1. a bilayer of H-MoSTe (S-Mo-Te from the bottom) on WSe2 with its upper layer shifted 5/6 of the cell's long diagonal from AbA AcA stacking, sites lettered from the bottom, anions in capitals, strained to a common lattice, AbA BaB is at 1/3: r²SCAN+rVV10 (remark: not checked against measurements) energy relative to AbA BaB stacking 49.56 meV per unit cell, van der Waals gap (distance between facing atomic planes) 3.502 Å, dipole potential step (upper vacuum relative to lower vacuum) 1427.0 mV
2. antiparallel bilayer of MoSe2 midway between AbA BaB and AbA CbC stacking, stacking listed bottom to top, anions in uppercase: optB86b-vdW (remark: not checked against measurements; sensitive to the choice of valence shells) energy relative to AbA BaB stacking 24.57 meV per unit cell, van der Waals gap (distance between facing atomic planes) 3.319 Å
3. a bilayer of WSSe (S-W-Se from the bottom) with its upper layer shifted 7/12 of the cell's long diagonal from AbA AcA stacking, sites lettered from the bottom, anions in capitals, AbA BaB is at 1/3: r²SCAN+rVV10 (remark: not checked against measurements) energy relative to AbA BaB stacking 23.28 meV per unit cell, van der Waals gap (distance between facing atomic planes) 3.326 Å, dipole potential step (upper vacuum relative to lower vacuum) 1360.4 mV
4. a bilayer of WSSe (S-W-Se from the bottom) on MoSSe (Se-Mo-S from the bottom) in AbA AcA stacking, sites lettered from the bottom, anions in capitals, strained to a common lattice: HSE06-D3(BJ) on r²SCAN+rVV10 geometries (remark: not checked against measurements; sensitive to the layer spacing, which this method didn't relax) energy relative to AbA BaB stacking 117.96 meV per unit cell
5. a bilayer of H-WSTe (Te-W-S from the bottom) on WSe2 in AbA CbC stacking, sites lettered from the bottom, anions in capitals, strained to a common lattice: LDA (remark: not checked against measurements) energy relative to AbA BaB stacking 54.29 meV per unit cell, van der Waals gap (distance between facing atomic planes) 3.519 Å, dipole potential step (upper vacuum relative to lower vacuum) -1233.7 mV, frequency of the shearing vibration between rigid layers 5.5 1/cm, rigid-layer breathing mode frequency 20.8 1/cm
6. a bilayer of MoSSe (S-Mo-Se from the bottom) on MoSSe (Se-Mo-S from the bottom) midway between AbA BaB and AbA CbC stacking, sites lettered from the bottom, anions in capitals: rev-vdW-DF2 (remark: not checked against measurements; sensitive to the choice of valence shells) energy relative to AbA BaB stacking 18.45 meV per unit cell, van der Waals gap (distance between facing atomic planes) 3.121 Å
7. bilayer of MoSSe (Se-Mo-S from the bottom) on MoSe2 midway between AbA BaB and AbA CbC stacking, stacking notation starts at the bottom, capitals mark anions, common in-plane lattice imposed on the layers: LDA (remark: not checked against measurements) energy relative to AbA BaB stacking 33.60 meV per unit cell, van der Waals gap (distance between facing atomic planes) 3.256 Å, dipole potential step (upper vacuum relative to lower vacuum) -709.0 mV
8. antiparallel bilayer of MoS2 in AbA AcA stacking, stacking listed bottom to top, anions in uppercase: rev-vdW-DF2 (remark: not checked against measurements; sensitive to the choice of valence shells) energy relative to AbA BaB stacking 69.05 meV per unit cell, van der Waals gap (distance between facing atomic planes) 3.600 Å
9. antiparallel bilayer of H-WTe2 on H-MoTe2 in AbA AcA stacking, stacking notation starts at the bottom, capitals mark anions, common in-plane lattice imposed on the layers: r²SCAN+rVV10 (remark: not checked against measurements) energy relative to AbA BaB stacking 92.14 meV per unit cell, van der Waals gap (distance between facing atomic planes) 4.235 Å, dipole potential step (upper vacuum relative to lower vacuum) 17.9 mV
10. antiparallel bilayer of WS2 with its upper layer shifted 7/12 of the cell's long diagonal from AbA AcA stacking, sites lettered from the bottom, anions in capitals, AbA BaB is at 1/3: r²SCAN+rVV10 (remark: not checked against measurements) energy relative to AbA BaB stacking 21.05 meV per unit cell, van der Waals gap (distance between facing atomic planes) 3.253 Å
11. bilayer of WSSe (Se-W-S from the bottom) on MoSe2 in AbA AcA stacking, stacking notation starts at the bottom, capitals mark anions, common in-plane lattice imposed on the layers: rev-vdW-DF2 (remark: not checked against measurements; sensitive to the choice of valence shells) energy relative to AbA BaB stacking 73.25 meV per unit cell, van der Waals gap (distance between facing atomic planes) 3.763 Å
12. bilayer of H-MoSTe (S-Mo-Te from the bottom) on MoSe2 midway between AbA BaB and AbA CbC stacking, stacking notation starts at the bottom, capitals mark anions, common in-plane lattice imposed on the layers: r²SCAN+rVV10 (remark: not checked against measurements) energy relative to AbA BaB stacking 18.24 meV per unit cell, van der Waals gap (distance between facing atomic planes) 3.249 Å, dipole potential step (upper vacuum relative to lower vacuum) 1435.9 mV
13. antiparallel bilayer of WSe2 in AbA AcA stacking, stacking listed bottom to top, anions in uppercase: HSE06-D3(BJ) on r²SCAN+rVV10 geometries (remark: not checked against measurements; sensitive to the layer spacing, which this method didn't relax) energy relative to AbA BaB stacking 141.60 meV per unit cell
14. bilayer of WSSe (Se-W-S from the bottom) on WSe2 with its upper layer shifted 5/12 of the cell's long diagonal from AbA AcA stacking, sites lettered from the bottom, anions in capitals, strained to a common lattice, AbA BaB is at 1/3: r²SCAN+rVV10 (remark: not checked against measurements) energy relative to AbA BaB stacking 10.68 meV per unit cell, van der Waals gap (distance between facing atomic planes) 3.347 Å, dipole potential step (upper vacuum relative to lower vacuum) -701.7 mV
15. antiparallel bilayer of WS2 on MoS2 in AbA AcA stacking, stacking notation starts at the bottom, capitals mark anions, common in-plane lattice imposed on the layers: rev-vdW-DF2 (remark: not checked against measurements; sensitive to the choice of valence shells) energy relative to AbA BaB stacking 68.48 meV per unit cell, van der Waals gap (distance between facing atomic planes) 3.606 Å
16. an antiparallel bilayer of H-MoTe2 in AbA CbC stacking, sites lettered from the bottom, anions in capitals: optB86b-vdW (remark: not checked against measurements; sensitive to the choice of valence shells) energy relative to AbA BaB stacking 43.46 meV per unit cell, van der Waals gap (distance between facing atomic planes) 3.606 Å
17. antiparallel bilayer of MoSe2 on WSe2 midway between AbA BaB and AbA CbC stacking, stacking notation starts at the bottom, capitals mark anions, common in-plane lattice imposed on the layers: rev-vdW-DF2 in Quantum ESPRESSO on VASP's geometries (remark: not checked against measurements; sensitive to the choice of valence shells) energy relative to AbA BaB stacking 22.07 meV per unit cell